Calculated properties

We ran transition-state theory on optB88-vdW//r2SCAN+rVV10 on the reaction MoCl5 → MoCl4* + Cl* at a full inhibitor layer of phenylphosphonic acid (bound by PhPO3H2 + OH* → PC6H6O3* + H2O; 3.6 per nm²) on amorphous Al2O3 with 7.2×10¹⁴ OH/cm² (1.11 nm² supercell, gas pressure 10 Pa) (remark: not checked against measurements; a higher saddle may lie on the way; an unconfirmed saddle; one patch of a glass that a learned potential made; the slab has a lower form; with estimated vibrations) and found that its log10 of the first-order rate constant for reaction of the adsorbed species, in s⁻¹, at 400 °C is -11.8.
We ran optB88-vdW//r2SCAN+rVV10 on the reaction [C5H7O2]* + Mo(CO)6 → [C5H7O2]Mo(CO)5* + CO at a full inhibitor layer of acetylacetone (enol) (bound by Hacac → C5H7O2* + ½ H2; 3.4 per nm²) on bare TiN(100) (1.78 nm² cell) (remark: not checked against measurements; from a constrained structure, not a true saddle; its electronic state is in doubt) and found that its activation barrier relative to the adsorbed state is 4.21 eV.